PbSn2S2Se (No. 36) by DFT-PBEsol => m_h* (harmonic average over directions) 0.645 m0, polycrystalline shear modulus in the Voigt-Reuss-Hill approximation 21.35 GPa, E_Hill 53.48 GPa, Voigt-Reuss-Hill Poisson ratio ν_VRH 0.253, isotropic aggregate V_P 3.211 km s⁻¹